Computed values

We ran r2SCAN+rVV10 on rubidium gold arsenide (RbAu$_2$As) [I4$_1$/amd] and found that its magnetic moment is 0.0 μB/atom.
When LiAlAsCl7 [P63mc] is calculated with DFT (r2SCAN), the magnetic moment is 0.0 μB/atom.
When cesium lithium aluminum fluoride (Cs$_2$LiAlF$_6$) [Fm$\bar{3}$m] is calculated with DFT (r2SCAN), the magnetic moment is 0.0 μB/atom.
When Cr(OH)S [I41md] is calculated with DFT (PBE), the magnetic moment is 0.0 μB/atom.
We ran DFT (PBE) on rhodium telluride (Rh$_4$Te) [P4/nmm] and found that its magnetic moment is 0.0 μB/atom.
When NaBH4 [Ama2] is calculated with DFT (PBE), the magnetic moment is 0.0 μB/atom.
We ran DFT (r2SCAN) on europium magnesium fluoride (EuMgF$_4$) [Cmc2$_1$] (remark: the magnetic order is undecided) and found that its magnetic moment is 1.2 μB/atom.
When Ca2PtAu [Amm2] is calculated with DFT (r2SCAN), the magnetic moment is 0.0 μB/atom.
We ran DFT (r2SCAN) on Hf$_2$TcOs intermetallic [P4/mmm] and found that its magnetic moment is 0.0 μB/atom.
We ran DFT (r2SCAN) on La5AsTe3 [P63/mcm] and found that its magnetic moment is 0.0 μB/atom.
We ran r2SCAN+rVV10 on K2W4O13 [P-1] and found that its magnetic moment is 0.0 μB/atom.
We ran DFT (r2SCAN) on tungsten manganese boride (WMnB) [Pnma] and found that its magnetic moment is 0.6 μB/atom.
We ran DFT (PBE) on PaAl$_2$ intermetallic [R$\bar{3}$m] and found that its magnetic moment is 0.0 μB/atom.
When PrZn intermetallic [Pm$\bar{3}$m] is calculated with DFT (r2SCAN) (remark: 4f moments left out), the magnetic moment is 0.0 μB/atom.
We ran DFT (r2SCAN) on spinel NiRh$_2$S$_4$ and found that its magnetic moment is 0.0 μB/atom.
In the lab, NiMnO3 (R-3) shows a saturation moment per atom of 0.088 μB (298 K, room temperature, not ground state). We ran r2SCAN+U on nickel manganese oxide (NiMnO$_3$) [R3c] and found that its magnetic moment is 0.2 μB/atom.
When GeV$_4$O$_{10}$ [P4$_2$/mnm] is calculated with DFT (r2SCAN), the magnetic moment is 0.0 μB/atom.
We ran DFT (PBE) on niobium nickel silicide (Nb$_4$NiSi) [P4/mcc] and found that its magnetic moment is 0.0 μB/atom.
When titanium niobium arsenide (Ti$_2$Nb$_2$As$_3$) [I2$_1$3] is calculated with DFT (PBEsol), the magnetic moment is 0.0 μB/atom.
When lanthanum tin selenide (La$_2$SnSe$_4$) [I$\bar{4}$2d] is calculated with r2SCAN+rVV10, the magnetic moment is 0.0 μB/atom.
When cubic CsPbF$_3$ [Pm$\bar{3}$m] is calculated with hybrid DFT (HSE06), the magnetic moment is 0.0 μB/atom.
When Rb2Ca2O3(O2)5 [Pm] is calculated with DFT (PBE), the magnetic moment is 0.0 μB/atom.
We ran DFT (r2SCAN) on FeRh$_2$Cu intermetallic [Fm$\bar{3}$m] and found that its magnetic moment is 0.0 μB/atom.
We ran DFT (r2SCAN) on Ca$_3$MgSi$_2$O$_8$ [P2$_1$/c] and found that its magnetic moment is 0.0 μB/atom.
When NiBaO₂ [#63] is calculated with r2SCAN+rVV10, the magnetic moment is 0.0 μB/atom.
We ran r2SCAN0 on zabuyelite (Li$_2$CO$_3$) [C2/c] and found that its magnetic moment is 0.0 μB/atom.
We ran DFT (r2SCAN) on iron vanadium selenide (FeV$_2$Se$_4$) [Cmmm] and found that its magnetic moment is 0.0 μB/atom.
When CuMn2AlSe4 [P-4m2] is calculated with DFT (PBE), the magnetic moment is 0.0 μB/atom.
We ran DFT (r2SCAN) on nickel germanide (Ni$_5$Ge$_3$) [C2/c] and found that its magnetic moment is 0.0 μB/atom.
When scandium mercury carbide (Sc$_3$Hg$_4$C) [Immm] is calculated with DFT (r2SCAN), the magnetic moment is 0.1 μB/atom.
We ran DFT (r2SCAN) on K4PdSn4 [I-4] and found that its magnetic moment is 0.0 μB/atom.
We ran r2SCAN+rVV10 on 1T'''-MoS2 [P31m] and found that its magnetic moment is 0.0 μB/atom.